compound  space group  system  method  result
IrRuMgGe(110)  F4̄3m, #216  8.5 Å thin film  LDA  density of states within about 0.2 eV of the Fermi energy 0.769 states/eV per atom
SnHfS₂Te₂  Imma, #74  Sn_{Hf} (q = 0), relative to the pure elements, supercell of 24 atoms  PET-OMAD-S (machine-learned potential)  defect formation enthalpy ΔHf 2.68 eV
Zr₂MgAs₂  P4/mbm, #127  W_{Zr}, 1/12 substitution  optB88-vdW  density of states within about 0.4 eV of the Fermi energy 0.569 states/eV per atom
NiPt₄Co₄  I4/mmm, #139  -  vdW-DF-C09  calculated electronic band gap 0.00 eV